| crystal | space group | functional | calculated E_g^dir [eV] |
|---|---|---|---|
| ordered GaTe0.5S0.5 | P63mc | evGW0@r²SCAN | 1.739 |
| CdGeK2Se4 | I-42m | hybrid DFT (HSE06) | 2.939 |